Simulation summary

triniobium aluminide (Nb$_{3}$Al) in Pm$\bar{3}$n, suspended 0.92 nm diameter [110]-oriented nanowire, 28 atoms per repeat, as Al7Nb21 by r²SCAN (remark: magnetic here, unlike the bulk, perhaps spuriously) => average bond length change upon relaxation from the ideal cut -2.9 %, largest center-to-center distance between atoms across the nanowire 8.4 Å
platinum dialuminide (PtAl$_{2}$) in Fm$\bar{3}$m, suspended 1.15 nm diameter [100]-oriented nanowire, 36 atoms per repeat, as Al24Pt12 by r²SCAN (remark: partly reconstructed from the ideal cut) => average bond length change upon relaxation from the ideal cut -1.4 %, largest center-to-center distance between atoms across the nanowire 11.4 Å
MoP in P-6m2, free-standing 1.91 nm diameter [2-1-10] nanowire, 64 atoms per repeat, as Mo32P32 by r²SCAN (remark: magnetic here, unlike the bulk, perhaps spuriously) => average bond length change upon relaxation from the ideal cut -0.5 %, largest center-to-center distance between atoms across the nanowire 18.4 Å
Al$_{3}$Ir in P6$_{3}$/mmc, suspended 0.95 nm diameter [2$\bar{1}$$\bar{1}$0]-oriented nanowire, 20 atoms per repeat, as Al15Ir5 by r²SCAN => average bond length change upon relaxation from the ideal cut -1.3 %, largest center-to-center distance between atoms across the nanowire 9.2 Å
cobalt (Co) in P6$_{3}$/mmc, suspended 1.19 nm diameter [10$\bar{1}$0]-oriented nanowire, 46 atoms per repeat by PBEsol => average bond length change upon relaxation from the ideal cut -1.2 %, largest center-to-center distance between atoms across the nanowire 11.4 Å
Ti in P63/mmc, free-standing 1.16 nm diameter [2-1-10] nanowire, 18 atoms per repeat by r²SCAN (remark: partly reconstructed from the ideal cut; magnetic here, unlike the bulk, perhaps spuriously) => average bond length change upon relaxation from the ideal cut 2.3 %, largest center-to-center distance between atoms across the nanowire 9.5 Å
palladium monosilicide (PdSi) in Pnma, suspended 0.87 nm diameter [010]-oriented nanowire, 14 atoms per repeat, as Pd7Si7 by r²SCAN => average bond length change upon relaxation from the ideal cut -2.2 %, largest center-to-center distance between atoms across the nanowire 7.5 Å